Calculated properties

PBEsol run on orthorhombic GaLiSeS (I2_12_12_1, orthorhombic), +1.5% biaxial strain parallel to (001), zero out-of-plane strain finished: ΔE vs. the undeformed cell = 2.530 meV per atom, average in-plane stress (tensile positive) = 1.230 GPa
PET-OMat-S (machine-learned potential) run on trirutile Bi2MgO6, (001)-plane biaxial strain: +0.5% finished: ΔE vs. the undeformed cell = 0.385 meV per atom, average in-plane stress (tensile positive) = 0.908 GPa
Stillinger-Weber (force field) run on rhombohedral Zn4CdSe4Te (R3m, rhombohedral), +1.6% biaxial strain parallel to (11-20), zero out-of-plane strain finished: ΔE vs. the undeformed cell = 5.856 meV per atom, average in-plane stress (tensile positive) = 2.316 GPa
MACE-MPA-0 (machine-learned potential) run on scheelite-type CaMoO4 (I41/a), +2% uniaxial strain along [001], other dimensions held finished: ΔE vs. the undeformed cell = 1.855 meV per atom, stress along the uniaxial loading direction (positive for tension) = 2.106 GPa
MEAM (force field) run on Pt2Mo-type VNi2 (Immm), +1.6% biaxial strain in the (010) plane, other dimensions held (remark: doubtful: it relaxed to a cell whose proportions differ from the given one's by over 8%) finished: ΔE vs. the undeformed cell = 9.879 meV per atom, average in-plane stress (tensile positive) = 7.800 GPa
PET-OMat-S (machine-learned potential) run on rhombohedral Sn3Cd5Se8 (R-3m, rhombohedral), (0001)-plane biaxial strain: +3% finished: ΔE vs. the undeformed cell = 11.20 meV per atom, average in-plane stress (tensile positive) = 2.313 GPa
PBEsol run on hexagonal NaGeSb (P6_3mc, hexagonal), +2% biaxial strain parallel to (0001), zero out-of-plane strain finished: ΔE vs. the undeformed cell = 5.447 meV per atom, average in-plane stress (tensile positive) = 1.551 GPa
r2SCAN run on tetragonal Zn4CsP3 (P4/mmm, tetragonal), uniaxially strained by +1.2% along [001] finished: ΔE vs. the undeformed cell = 0.385 meV per atom, stress along the uniaxial loading direction (positive for tension) = 0.683 GPa